DFT results

| crystal | symmetry | theory | result | expt. |
|---|---|---|---|---|
| Hg4AsCl4 | C2/m, no. 12 | r²SCAN+rVV10 | density 7.26 g/cm3; decomposition energy ΔE_d (compound minus competing phases) 9 meV/atom; cohesive energy of the solid 1.91 eV per atom | - |
| HgTlSbTe3 | R-3m, no. 166 | r²SCAN+rVV10 | density 7.37 g/cm3; decomposition energy ΔE_d (compound minus competing phases) 41 meV/atom; cohesive energy of the solid 2.41 eV per atom | - |
| As4S7 | C2/m | r²SCAN+D4 | density 2.77 g/cm3; decomposition energy ΔE_d (compound minus competing phases) 146 meV/atom | - |
| CoAg3F6 | C2/m, no. 12 | r²SCAN+U | density 5.43 g/cm3 | - |
| ZrLa3Sb5 | P6_3/mcm, no. 193 | r²SCAN+rVV10 | density 7.24 g/cm3; decomposition energy ΔE_d (compound minus competing phases) -16 meV/atom; cohesive energy of the solid 4.88 eV per atom; Fermi-level density of states 0.35 per eV per atom | - |
| IrAsSe | P2_13, no. 198 | r2SCAN | density 10.79 g/cm3; decomposition energy ΔE_d (compound minus competing phases) 8 meV/atom; cohesive energy of the solid 4.78 eV per atom | IrAsSe (pyrite-type derivative): density = 10.97 g/cm³ (298 K, X-ray density) |
| MnNiTe | F-43m, no. 216 | r2SCAN | density 7.45 g/cm3; cohesive energy of the solid 3.71 eV per atom; Fermi-level density of states 0.03 per eV per atom | - |
| KMnFeSe2 | Pmn21 | r2SCAN | density 4.50 g/cm3; decomposition energy ΔE_d (compound minus competing phases) 132 meV/atom; cohesive energy of the solid 3.59 eV per atom | - |